DFT results

crystal; symmetry; system; method; remark; classical hole trapping barrier from configuration-coordinate potential energy curves, defect charge -2 before capture [eV]
o-hafnium(IV) oxide; Pca2_1; V_Hf, net spin 1 μB at charge -1 and 0 μB at charge -2; HSE; "the carrier changes its orbital on the way; from an extrapolated curve; such barriers missed their lab check, and real ones can be far lower"; 0.03